Calculated properties

1. lithium fluoride (space group Fm-3m, No. 225), mode I cleavage on (111), cleaved between atomic layers 1.15 Å apart, one surface Li-terminated and the other F-terminated: r²SCAN (remark: not checked against measurements; may depend on the slab's thickness) rigid work of separation (both faces together, unrelaxed) 10.05 J/m², rigid work of separation per broken bond 1.44 eV
2. hydroxylated (0001) slab of wurtzite ZnO (bridging OH: 5.6 nm⁻²), surface O atom (bonded to 3 Zn, and to Ga of the adsorbate; 0.1 Å above the adsorbate-free surface's top heavy atom) beside the adsorbed product of the step O-H* + O-GaMe2* → (O)2GaMe* + CH4 (earlier: GaMe3 binds at O-H and loses Me as CH4), 0.92 nm⁻² coverage: r²SCAN on r²SCAN+rVV10 geometries (remark: the slab has an unscreened polarization field; the product may have lower forms) Bader charge of O (ground state) -1.30 e, Bader charge of O (with the core hole, counting its charge) -0.81 e
3. V_Ga near the HfO2/GaN(0001) interface, depth 6.1 Å in GaN, interface 1 = Ga-polar (0001) GaN meeting HfO2, 4 N nearest neighbours: HSE06 (remark: one site in one model; not converged with the cell's size; this method missed its lab check) effective correlation energy U (charge -2) -0.02 eV
4. Ti2N (space group P42/mnm), anti-rutile-type structure, in tension along [100], other stresses relaxed: r²SCAN volume change (at 1% tensile strain) 0.3 %, volume change (at 2.5% tensile strain) 0.6 %, volume change (at 5% tensile strain) 1.4 %, volume change (at 7.5% tensile strain) 2.3 %, volume change (at 10% tensile strain) 3.3 %, volume change (at 12.5% tensile strain) 4.5 %
5. low-density a-InGaZnO4 (ρ = 4.75 g/cm³), In atom (bonded to 5 O and 1 H; to 5 O without the defect; 2.25 Å from the defect) at an O vacancy with one H 4.1 Å away (charge +1; as H on metal; the missing O was bonded to 2 Ga and 1 Zn; the metals nearest to the vacant site are Zn at 2.0 Å, Ga at 2.5 Å, Ga at 3.3 Å, In at 3.6 Å and In at 3.7 Å): LAK on r²SCAN geometries (remark: such values missed their lab check, which had only other elements; a learned potential made the glass; includes a lasting rearrangement of the glass) quadrupole coupling C_Q of ¹¹⁵In 145 MHz
6. polar orthorhombic Hf0.5Zr0.5O2 (space group 29) with cation-site Na at 6.25% and compensating O vacancies on 4.69% of the O sublattice, mechanically free, single Hf15Zr15Na2O61 SQS, monodomain, long axis as 1, polarization as 3, sign of P taken from the fluorite reference: HSE06 (remark: not checked against measurements) elastic constant C11 277 GPa, elastic constant C22 368 GPa, elastic constant C33 383 GPa, elastic constant C23 127 GPa, elastic constant C13 96 GPa, elastic constant C12 132 GPa
7. H transfer from adsorbed (CH3)2NNH2 to the surface, leaving adsorbed CH3N(CH2)NH2, on Ru(0001) already bearing 1.9 MeCp ligands per square nanometer, slab cell with a surface area of 1.59 nm²: rev-vdW-DF2 (remark: this method missed its lab check on clean surfaces' barriers; the clean surface's cell may differ in width) energy of the transition state less that on the clean surface, both relative to the gas 0.56 eV
8. amorphous In2O3, O atom (of a hydroxyl; neighbours In at 2.28 Å (which has 7 O), In at 2.35 Å (6 O), In at 2.58 Å (4 O); H at 0.967 Å; 0.97 Å from the defect) at interstitial H (charge -1; as a hydroxyl; nearest metals In at 2.6 Å, In at 2.7 Å, In at 2.7 Å, In at 2.9 Å and In at 2.9 Å): LAK ΔSCF on r²SCAN geometries (remark: a learned potential made the glass; metals trap two of the electrons, and in HSE06 such forms are almost never as stable as charge +1; includes a lasting rearrangement of the glass; without the cell's charged background, about 0.2 eV higher per unit of positive charge) core-level O 1s binding-energy shift (relative to its element's mean in the defect-free film) 0.93 eV
9. Si dangling bond back-bonded to two Si and one O near the HfSiO4/Si(001) interface, 0.7 Å into the Si from interface 1, the upper (001) face of Si against HfSiO4, total charge 0, reaction: Si-H + HF → Si-F + H2: r²SCAN (remark: one path at one site in one model; not checked against measurements) forward barrier 0.48 eV, reverse barrier 1.48 eV, reaction energy (final less initial state) -1.00 eV
10. hydrolysis of the Zr–O bond in the ZrO2 cluster model Zr(OH)3-OZr(OH)3 by H2O in aqueous solution, 2 extra explicit H2O, pure water, hydrolysis reaction: ωB97M-V/C-PCM//B3LYP-D4 (remark: this method missed its lab check; includes the metal's uptake of water; the metal may hold too few waters; forms with a further bridge, which can be much lower, were left out) Gibbs energy of the reactant complex relative to the separated reactants (25 °C) -104.1 kJ/mol, Gibbs energy of the product complex relative to the separated reactants (25 °C) -39.7 kJ/mol
11. the aqueous cleavage of the Si-N bond of SiF3-N(SiH3)2 (a cluster model of silicon nitride) by water, 6 further explicit waters, in pure water, an alternative to the lowest path found, associative path: ωB97M-V/C-PCM//B3LYP-D4 (remark: this method missed its lab check; ωB97M-V's Si-N barriers are far below those from measured etch rates) Gibbs energy barrier at 25 °C (largest rise from the reactants or any minimum reached first) 42.7 kJ/mol
12. AlSc (space group Pm-3m, No. 221), Os dissolved, chemical potentials bounded by the elemental phases or spontaneous vacancy formation, competing compounds not considered: r²SCAN (remark: this method missed its lab check; this route is in doubt) equilibrium activation energy of diffusion by Sc vacancies, from its most stable site (Sc-rich) 5.10 eV, equilibrium activation energy of diffusion by Sc vacancies, from its most stable site (Al-rich) 2.15 eV
13. one Ni atom adsorbed on the Mo(110) slab with an applied equibiaxial tensile strain of 1.5%: transition-state theory on r²SCAN+rVV10 (remark: not checked against measurements) rate per path of hopping in the easiest direction (25 °C) 110000 s⁻¹, rate per path of hopping in the easiest direction (100 °C) 3e+06 s⁻¹, rate per path of hopping in the easiest direction (250 °C) 1.2e+08 s⁻¹, rate per path of hopping in the easiest direction (400 °C) 9.7e+08 s⁻¹
14. wurtzite gallium(III) nitride, Li_Ga–F_i center, total magnetic moment 1 μB for q = -2 and 0 μB for q = -3: r²SCAN (remark: the pair isn't bound at some charges) mass-weighted displacement ΔQ between the charge states (-2/-3) 2.67 amu^½ Å, largest displacement of an atom between the charge states (-2/-3) 0.36 Å
15. amorphous Y2Si2O7, one H2 molecule, at one cell's lowest site, centred 2.44 Å from the nearest atom of the undisturbed glass, closest contact H to O 2.24 Å: PBE0-D3(BJ) on r²SCAN+rVV10 geometries (remark: not checked against measurements; a learned potential made the glass) solution energy (from the free gas, negative if bound) -0.14 eV
16. reaction TiCpCl3* → Ti(cyclo[CCHCHCHCH])Cl3* + H* on Al-terminated γ-TiAl(110) precovered with 7.3 CH3 per nm², slab cell with a surface area of 1.37 nm²: rev-vdW-DF2 (remark: this method missed its lab check on clean surfaces' barriers; the surface itself rearranges; the layer rearranges into a lower form than its reference; the barrier may be too high, as the path starts above the reactants' lowest state; counts from the reactant's rearranged layer; the top may be too high, as its layer is in a higher form than the reactant's; a lower path, on which other bonds change too, may exist) activation barrier from the adsorbed reactant 2.62 eV
17. baddeleyite (zirconium oxide), Cl_O–Mg_Zr center, charge 0, spin 1/2, on the O site with 3 Zr at a mean 2.09 Å, about C1 symmetry, nucleus: Zr with 6 O at 2.05 to 2.25 Å and 1 Cl at 2.67 Å, 5.1 Å from the atom with the most spin: DD-PBE0 on HSE06 geometries (remark: this charge is never the stable one; the isotropic part lacks core polarization) axial ⁹¹Zr hyperfine coupling b (A∥ = a + 2b) -1.80 MHz
18. 4H-silicon carbide, defect pair of P at the Si position and vanadium at the Si position, 4H polytype, charge 0, spin 1, on the quasi-cubic site of Si and the quasi-cubic site of Si, about C1 symmetry, nucleus: C with 3 Si at 1.84 to 1.85 Å and 1 V at 2.05 Å, 2.05 Å from the atom with the most spin: r²SCAN on HSE06 geometries net spin on the atom (in its Voronoi cell) 0.003 electrons
19. short-circuited CoSi2(001)/ZrO2(001)/CoSi2(001) capacitor with a ferroelectric Pca2_1 film and Co-terminated electrodes, 8 cation planes thick, fluorite-type CoSi2 strained to fit the film, abrupt single-domain model, polarization counted from cubic fluorite, polarized from bottom to top, with one O moved from the film's outermost layer into the electrode at the top interface, one per 53 Å², neutral cell: r²SCAN+rVV10 (remark: not checked against measurements) distance from the emptied site to the nearest Zr (after relaxation) 1.95 Å, distance from the emptied site to the nearest O (after relaxation) 2.38 Å, distance from the emptied site to the nearest Co (after relaxation) 1.66 Å, distance from the moved O to the nearest Si (after relaxation) 1.69 Å, distance from the moved O to the nearest Co (after relaxation) 1.86 Å
20. Ge(001)-2x1:Cl, reaction Si2H6(g) + Cl* → SiH3* + SiH3Cl(g) (exchange with a surface group; the two bonds swap partners) at a surface Sn atom next to Ge, in-plane supercell area 2.56 nm²: ωB97M-V//r²SCAN+rVV10 with a CCSD(T) cluster correction (remark: not checked against measurements) adsorption energy before reaction (negative if bound) -0.42 eV, reaction energy (from the separated reactants to the separated products) -0.82 eV, reaction energy (from the separated reactants to the adsorbed products, before desorption) -1.03 eV, desorption energy of the gaseous product 0.21 eV
21. chlorine-passivated Si(100)-2×1 surface with one chlorine atom on each dimer atom, etch step Cl2(g) → Cl (held as an anion, near the surface but with no covalent bond to it) + Cl (on the site's neighbour Si and the site's own Si), with the surface's Si-Si (the named bond) parted (the first reaction of Cl2 near the Si-Si back bond of (*Ge)(*Si)SiCl2; once the site has reacted with 1 Cl2; Ge in place of one of the site's Si neighbours), A_cell = 1.18 nm²: transition-state theory on HSE06-D3(BJ)//r²SCAN+rVV10 with a ωB97M-V cluster correction (remark: r2SCAN+rVV10 missed its lab check on barriers; another bond may react more easily; includes the strain of a crowded layer) log10 of the rate of crossing the barrier in s⁻¹ (from the gas at 1 Torr, per free site, 25 °C) -14.1, log10 of the rate of crossing the barrier in s⁻¹ (from the gas at 1 Torr, per free site, 250 °C) -6.9, log10 of the rate of crossing the barrier in s⁻¹ (from the gas at 1 Torr, per free site, 600 °C) -3.0, log10 of the rate constant of crossing the barrier in s⁻¹ (from the adsorbed state, 25 °C) -7.3, log10 of the rate constant of crossing the barrier in s⁻¹ (from the adsorbed state, 250 °C) 1.0
22. α-Ga2O3 (R-3c) with Zr on 6.25% of the Ga sites (2.6×10²¹ cm⁻³), periodic array of neutral dopants, at the undoped r2SCAN lattice, no spin-orbit coupling: r²SCAN (remark: the same calculation in HSE06 missed its lab check; the Fermi level is uncertain) Fermi level above the valence band edge 5.378 eV
23. the reaction Al(CH3CH(CH2)CH3)2(EtCp)* → Al(CH3CH(CH2)CH3)2* + (EtCp)* on Al/Ru-terminated RuAl(110): harmonic transition-state theory on optB88-vdW//rev-vdW-DF2 (remark: the same calculation in rev-vdW-DF2 missed its lab check on barriers) log10 of the backward rate constant in s⁻¹ (300 °C, per site at unit coverages) 8.2, log10 of the reaction probability per collision from the gas (300 °C) 0.0
24. the gas-phase dissociative electron attachment e⁻ + MnCp(CO)(SMe2) → Mn(CO)(SMe2)⁻ (rearranged) + Cp: B2GP-PLYP-D3(BJ)//ωB97X-D3(BJ) (remark: not checked against measurements; spin-contaminated) thermochemical threshold energy at 0 K 0.63 eV